DFT results

CuSrO6I (P312, #149) by SevenNet-l3i5 (machine-learned potential) => lowest optical phonon frequency at Γ (imaginary shown as negative) 108.1 cm^-1
ordered Sn0.5Si3.5C (Cm, #8) by TPSS => DOS near E_F (about ±0.4 eV) 0.061 states/eV per atom
CdBa2 (I4/mmm, #139), Al atom occupying a Cd lattice site, site fraction 1/9 by r²SCAN => DOS near E_F (about ±0.4 eV) 0.941 states/eV per atom
Fe2ZrBa3O9 (P-3m1, #164) by r²SCAN => a-axis lattice constant 5.686 angstrom, lattice parameter c 6.972 angstrom
tungsten (W) (Pm-3n, #223), (311) surface, 5.9-Å-thick slab by HSE => calculated band gap 0.00 eV; vs measured: bulk W (β, Pm-3n): band gap = 0 eV (a metal, no gap)
TiAg2MgS4 (I-4, #82) by PET-OMAD-S (machine-learned potential) => elastic constant C44 17.30 GPa, Poisson's ratio (Voigt–Reuss–Hill average) 0.396, speed of sound (longitudinal, polycrystalline) 4.574 km s⁻¹, isotropic aggregate V_S 1.902 km s⁻¹, Debye temperature (elastic) 228.8 K
VTi2HfSe8 (P2/m, #10) by BEEF-vdW => magnetic moment 0.11 μ_B/atom
V3MoRu12 (Imm2) by GGA-PBEsol => avg. distance from Mo to its 12 NNs 2.677 angstrom
Al5Cu (P-3m1, #164), neutral Cu on the Al site (site 3 of 3), supercell size: 24 atoms by r²SCAN => average outward movement of the atoms coordinating the defect site -0.017 angstrom, maximum displacement of a host atom from its unrelaxed position 0.041 angstrom
AlGa4In (110) surface (C2/m, #12), 11.8-Å-thick slab by GGA-PBEsol (remark: doubtful) => DOS near E_F (about ±0.2 eV) 0.378 states/eV per atom
ordered Cd0.8Hg0.2S (100) surface (Imm2, #44), 8.3-Å-thick slab by MS2 (remark: doubtful: it includes the strain energy of another functional's geometry) => γ_surf 0.37 J/m2
Sb2Se2Te (R3m, #160), Cl atom occupying a Te lattice site, site fraction 1/7 by HSE06+D3(BJ) => substitutional energy 0.05 eV